First-principles data

Formula & Symmetry & Case & Method & Result \\
\hline
DyGaH4F2 & I4/mmm & - & DFT (PBEsol) & V/N 15.1 A^3/atom \\
Ti$_2$Sn$_3$ & #43 & - & r2SCAN meta-GGA & ρ$_{calc}$ 7.005 g cm⁻³; mean nearest-neighbour (NN) spacing 2.816 Å; a-axis length 12.29 Å; b-axis length 13.38 Å; c-axis length 5.214 Å; average Sn-site bond length (12 nearest neighbors) 3.175 Å \\
TaSi$_7$C$_8$ & #156 & - & r2SCAN meta-GGA & ρ$_{calc}$ 4.547 g cm⁻³; mean nearest-neighbour (NN) spacing 1.902 Å; a-axis length 3.108 Å; c-axis length 20.68 Å; average Ta-site bond length (4 nearest neighbors) 2.066 Å \\
Fr$_2$TiH$_6$ & #164 & fixed Fr$_2$HfH$_6$ cell & PET-MAD-S 1.6+D3(BJ) (machine-learned potential) & shear modulus (VRH average) 5.87 GPa; E$_{Hill}$ 13.46 GPa; elastic stiffness c11 21.18 GPa; elastic stiffness c12 5.26 GPa; elastic stiffness c13 3.08 GPa; elastic stiffness c33 5.25 GPa \\